When CaCuGe2O6 in C2/c is calculated with DFT (r2SCAN), the mean Bader charge (Ca) is 1.64 e, the mean Bader charge (Cu) is 1.29 e, the mean Bader charge (Ge) is 2.44 e and the mean Bader charge (O) is -1.30 e.

When FrZnCmSe3 in Cmcm is calculated with r2SCAN+rVV10, the mean Bader charge (Fr) is 0.82 e, the mean Bader charge (Zn) is 0.73 e, the mean Bader charge (Cm) is 1.77 e and the mean Bader charge (Se) is -1.10 e.

We ran DFT (r2SCAN) on La6Ru2Pd in C2/m and found that its mean Bader charge (La) is 0.92 e, its mean Bader charge (Ru) is -1.91 e and its mean Bader charge (Pd) is -1.72 e.

We ran DFT (r2SCAN) on La6Ni3Cu in P21/m and found that its mean Bader charge (La) is 0.92 e, its mean Bader charge (Ni) is -1.41 e and its mean Bader charge (Cu) is -1.28 e.

We ran DFT (r2SCAN) on LaRu3B2 in P6/mmm and found that its mean Bader charge (La) is 1.39 e, its mean Bader charge (Ru) is -0.25 e and its mean Bader charge (B) is -0.32 e.

When Hf4SbAsP2 in P-6m2 is calculated with DFT (r2SCAN), the mean Bader charge (Hf) is 1.67 e, the mean Bader charge (Sb) is -1.28 e, the mean Bader charge (As) is -1.52 e and the mean Bader charge (P) is -1.95 e.

We ran DFT (r2SCAN) on ZrAgZn10 in Pmmm and found that its mean Bader charge (Zr) is 1.44 e, its mean Bader charge (Ag) is -0.05 e and its mean Bader charge (Zn) is -0.14 e.

When CsAg(NO3)2 in C2/m is calculated with DFT (r2SCAN), the mean Bader charge (Cs) is 0.93 e, the mean Bader charge (Ag) is 0.74 e, the mean Bader charge (N) is 0.89 e and the mean Bader charge (O) is -0.57 e.

We ran DFT (r2SCAN) on KPtF6 in R-3 and found that its mean Bader charge (K) is 0.93 e, its mean Bader charge (Pt) is 2.29 e and its mean Bader charge (F) is -0.54 e.

We ran DFT (r2SCAN) on Ca2LaGe4 in Immm and found that its mean Bader charge (Ca) is 1.34 e, its mean Bader charge (La) is 1.41 e and its mean Bader charge (Ge) is -1.02 e.

We ran r2SCAN+U+rVV10 on VBr3 in P-1 and found that its mean Bader charge (V) is 1.62 e and its mean Bader charge (Br) is -0.54 e.

We ran r2SCAN+rVV10 on Cs3Pm3NpS8 in R-3m and found that its mean Bader charge (Cs) is 0.81 e, its mean Bader charge (Pm) is 1.96 e, its mean Bader charge (Np) is 2.06 e and its mean Bader charge (S) is -1.29 e.

When Hf2PdPt9 in P4/mmm is calculated with DFT (r2SCAN), the mean Bader charge (Hf) is 2.00 e, the mean Bader charge (Pd) is 0.12 e and the mean Bader charge (Pt) is -0.46 e.

When YCoAg in Cmcm is calculated with DFT (r2SCAN), the mean Bader charge (Y) is 1.64 e, the mean Bader charge (Co) is -0.97 e and the mean Bader charge (Ag) is -0.67 e.

When C9H5Cl2NO in P2/c is calculated with r2SCAN+rVV10, the mean Bader charge (C) is 0.22 e, the mean Bader charge (H) is 0.20 e, the mean Bader charge (O) is -1.22 e, the mean Bader charge (N) is -1.32 e and the mean Bader charge (Cl) is -0.23 e.

When SrNiIr2Ga4 in R-3m is calculated with DFT (r2SCAN), the mean Bader charge (Sr) is 1.36 e, the mean Bader charge (Ni) is -0.04 e, the mean Bader charge (Ir) is -1.37 e and the mean Bader charge (Ga) is 0.35 e.

We ran DFT (r2SCAN) on La5CuTi2O7S5 in Pnma and found that its mean Bader charge (La) is 2.06 e, its mean Bader charge (Cu) is 0.47 e, its mean Bader charge (Ti) is 2.23 e, its mean Bader charge (O) is -1.29 e and its mean Bader charge (S) is -1.23 e.

We ran DFT (r2SCAN) on NbRh3Al2 in P4/mmm and found that its mean Bader charge (Nb) is 1.12 e, its mean Bader charge (Rh) is -1.76 e and its mean Bader charge (Al) is 2.08 e.

We ran DFT (r2SCAN) on MnNiRhPt in Pmmm and found that its mean Bader charge (Mn) is 0.96 e, its mean Bader charge (Ni) is 0.20 e, its mean Bader charge (Rh) is -0.34 e and its mean Bader charge (Pt) is -0.81 e.

When Cs4Ge3Br10 in I4/mmm is calculated with r2SCAN+rVV10, the mean Bader charge (Cs) is 0.86 e, the mean Bader charge (Ge) is 0.99 e and the mean Bader charge (Br) is -0.64 e.

When Mg9Cu2Al3Si7 in P-6 is calculated with DFT (r2SCAN), the mean Bader charge (Mg) is 1.59 e, the mean Bader charge (Cu) is -1.28 e, the mean Bader charge (Al) is 1.62 e and the mean Bader charge (Si) is -2.37 e.

We ran r2SCAN+rVV10 on Cu2InGaTe2Se2 in C2 and found that its mean Bader charge (Cu) is 0.32 e, its mean Bader charge (In) is 0.95 e, its mean Bader charge (Ga) is 0.86 e, its mean Bader charge (Te) is -0.47 e and its mean Bader charge (Se) is -0.75 e.

We ran DFT (r2SCAN) on NiRh2Pt6 in C2/m and found that its mean Bader charge (Ni) is 0.52 e, its mean Bader charge (Rh) is 0.17 e and its mean Bader charge (Pt) is -0.14 e.

We ran DFT (r2SCAN) on BaY2Si2S8 in Cc and found that its mean Bader charge (Ba) is 1.54 e, its mean Bader charge (Y) is 2.08 e, its mean Bader charge (Si) is 2.70 e and its mean Bader charge (S) is -1.39 e.

When ErS2 in P4/nmm is calculated with DFT (r2SCAN), the mean Bader charge (Er) is 1.96 e and the mean Bader charge (S) is -0.98 e.

When Tb2Rh3Sn5 in Cmc21 is calculated with DFT (r2SCAN), the mean Bader charge (Tb) is 1.55 e, the mean Bader charge (Rh) is -1.17 e and the mean Bader charge (Sn) is 0.08 e.

When Mg3AuBi in P21/m is calculated with DFT (r2SCAN), the mean Bader charge (Mg) is 1.50 e, the mean Bader charge (Au) is -2.24 e and the mean Bader charge (Bi) is -2.26 e.

When BaCa4Pd5 in P4/mmm is calculated with DFT (r2SCAN), the mean Bader charge (Ba) is 1.09 e, the mean Bader charge (Ca) is 1.34 e and the mean Bader charge (Pd) is -1.29 e.

We ran DFT (r2SCAN) on Sc6Bi3As2Te in C2/m and found that its mean Bader charge (Sc) is 1.59 e, its mean Bader charge (Bi) is -1.50 e, its mean Bader charge (As) is -1.83 e and its mean Bader charge (Te) is -1.37 e.

When LaRuGa5 in P4/mmm is calculated with DFT (r2SCAN), the mean Bader charge (La) is 1.27 e, the mean Bader charge (Ru) is -0.94 e and the mean Bader charge (Ga) is -0.07 e.

When FrCuThS3 in Cmcm is calculated with r2SCAN+rVV10, the mean Bader charge (Fr) is 0.83 e, the mean Bader charge (Cu) is 0.43 e, the mean Bader charge (Th) is 2.32 e and the mean Bader charge (S) is -1.19 e.

When LaY2Ru2 in P4/mbm is calculated with DFT (r2SCAN), the mean Bader charge (La) is 0.87 e, the mean Bader charge (Y) is 1.47 e and the mean Bader charge (Ru) is -1.90 e.